First-principles data

1. Pd at a Σ = 13 (510)[001] symmetric tilt GB in face-centred cubic Cu, one solute atom per 0.98 nm²: RPBE (remark: the same calculation in r2SCAN missed its lab check) min E$_{seg}$ vs. substitutional solute in bulk Cu (E$_{seg}$ < 0: segregation favored) -0.36 eV
2. Y at the coincidence interface of Cu(111) with Ta-terminated trigonal Ta2N(0001), substituting on the most compressed Cu site, one solute atom per 0.72 nm², matched at 13:9 surface cells, rotated by 13.9°, Ta2N strained by -1.2% and -1.2%: r2SCAN meta-GGA (remark: not checked against measurements; an idealized interface, with no sites tried inside the Ta2N) segregation energy relative to a substitutional site in bulk Cu (negative = favorable segregation) 0.63 eV